Simulation summary

With r2SCAN+U, we obtain for ZnV2O4 in P1 an elastic constant (C11) of 283 GPa, an elastic constant (C12) of 138 GPa, an elastic constant (C13) of 138 GPa, an elastic constant (C22) of 290 GPa, an elastic constant (C23) of 138 GPa and an elastic constant (C33) of 306 GPa.

With r²SCAN, we obtain for the Sr-Pt-In compound Sr$_{2}$Pt$_{4}$In$_{3}$ in Cmce a states at Fermi level with spin-orbit coupling of 0.40 per eV per atom.

With r²SCAN, we obtain for La$_{2}$CCl in R$\bar{3}$m an electrons per atom (filled shells, La 5d) of 2.0, a band centre from the Fermi level (filled shells, La 5d) of -2.42 eV, an electrons per atom (filled shells, La 4f) of 0.2, a band centre from the Fermi level (filled shells, La 4f) of -2.21 eV, an electrons per atom (filled shells, C 2p) of 3.1 and a band centre from the Fermi level (filled shells, C 2p) of -1.66 eV.

Calculations on the La-Pd-Al-Sn compound La$_{2}$Pd$_{4}$AlSn$_{3}$ in P$\bar{4}$m2 with r²SCAN yield a reflectance (450 nm) of 37 %, a reflectance (550 nm) of 52 %, a reflectance (633 nm) of 53 % and a reflectance (650 nm) of 54 %.

Calculations on La3NiAu3 in Imm2 with r²SCAN yield a states at Fermi level with spin-orbit coupling of 0.71 per eV per atom.

Calculations on the strontium palladium silver antimonide Sr$_{2}$Pd$_{4}$AgSb$_{3}$ in P$\bar{4}$m2 with r²SCAN yield a field gradient Vzz (Sr) of -0.39 ×10²¹ V/m², a field gradient's asymmetry (Sr) of 0.78, a quadrupole coupling size (Sr) of 2.85 MHz, a highest NQR line (Sr) of 0.451 MHz, a field gradient Vzz (Ag) of 6.14 ×10²¹ V/m² and a field gradient's asymmetry (Ag) of 0.00.

With r2SCAN shifted to the HSE06 gap, we obtain for the hafnium platinum bismuth antimonide Hf$_{3}$Pt$_{4}$Bi$_{2}$Sb$_{2}$ in I$\bar{4}$2m a refractive index at long wavelengths of 4.08, an electronic permittivity of 16.7, a refractive index at 589 nm of 4.99, a birefringence at long wavelengths of 0.039, a birefringence at 589 nm of 0.291 and an onset of direct absorption at 1 per μm of 1.35 eV.

Calculations on the strontium cadmium uranium oxide Sr$_{2}$CdUO$_{6}$ in P2$_{1}$/c with r²SCAN yield a shear modulus of 44.3 GPa, a Young's modulus of 118 GPa, a Poisson ratio of 0.33, a density of 6.88 g/cm³, a hydrostatic bulk modulus of 117 GPa and a universal anisotropy index of 0.08.